First-principles data

Task: estimate the r2SCAN result for Mn substituting for Pd in TaPd2 [Immm] (1 in 18).
Answer: ΔE_sub 0.88 eV

Q: What does OFR2 give for the point defect Mo_Ta in TaZnAl2 [P4/mmm] (1 of 8 replaced) (remark: doubtful: it includes the strain energy of another functional's geometry)?
A: The ΔE_sub is 0.36 eV.

Task: estimate the r2SCAN result for the point defect Re_In (site 2 of 2) in gamma-InSe [R3m] (1 of 14 replaced) (remark: doubtful: it includes the strain energy of another functional's geometry).
Answer: ΔE_sub 4.08 eV

Q: What does PBEsol give for the point defect Au_Fe in Sc2FeCo3 [R-3m] (1 of 4 replaced)?
A: The ΔE_sub is 0.01 eV.

Task: estimate the r2SCAN result for the point defect Si_Sb in Ca3NSb [P6_3/mmc] (1 of 6 replaced).
Answer: ΔE_sub 2.89 eV

Task: estimate the PBEsol result for the point defect Ag_Mg in CaMgGa2 [P4/mmm] (1 of 8 replaced).
Answer: ΔE_sub 0.36 eV

Q: What does PET-OMat-S (machine-learned potential) give for P substituting for S (site 2 of 8) in TiMo2VS8 [P3m1] (1 in 24) (remark: doubtful: it includes the strain energy of another functional's geometry)?
A: The ΔE_sub is 1.53 eV.

Q: What does MACE-MPA-0 (machine-learned potential) give for the point defect Mn_Ag in Na2AgSbCl6 [R3] (1 of 4 replaced)?
A: The ΔE_sub is -0.48 eV.

Q: What does optB86b-vdW give for the point defect In_Sn (site 2 of 3) in ZrMn6Sn6 [P6/mmm] (1 of 18 replaced) (remark: doubtful: it includes the strain energy of another functional's geometry)?
A: The ΔE_sub is 0.35 eV.

Q: What does r2SCAN give for the point defect In_Al (site 3 of 3) in Ba2Ag3Al4Sn [C222] (1 of 12 replaced)?
A: The ΔE_sub is -0.36 eV.

Q: What does HSE06 give for N substituting for O in LaTiO3 [R-3c] (1 in 18)?
A: The ΔE_sub is 1.76 eV.

Q: What does LDA give for the point defect Ta_In (7-fold site) in Pd3In7 [Im-3m] (1 of 28 replaced) (remark: doubtful: it includes the strain energy of another functional's geometry)?
A: The ΔE_sub is 2.39 eV.

Task: estimate the PBEsol result for Ga substituting for Pb (site 1 of 4) in Pb7Se5Te2 [C2/m] (1 in 21).
Answer: ΔE_sub 0.99 eV

Task: estimate the PET-OMat-S (machine-learned potential) result for the point defect P_Sb (next to 4 Al) in In2Al3As3Sb2 [Imm2] (1 of 10 replaced).
Answer: ΔE_sub -0.81 eV

Task: estimate the PBEsol result for Ru substituting for Ta in L12 TaRh3 [Pm-3m] (1 in 8).
Answer: ΔE_sub 3.31 eV

Q: What does MS-B86bl give for the point defect Cd_Ag in AuAgF5 [C2/c] (1 of 4 replaced) (remark: doubtful: it includes the strain energy of another functional's geometry)?
A: The ΔE_sub is -3.24 eV.